Calculated properties

crystal & space group & functional & remark & formation energy [eV/atom] \\
\hline
TiZrN2 & P-6m2, #187 & MACE-MPA-0 (machine-learned potential) & - & -1.65 \\
AgCuSn & I4/mmm, #139 & LDA & doubtful: it includes the strain energy of another functional's geometry & 0.04 \\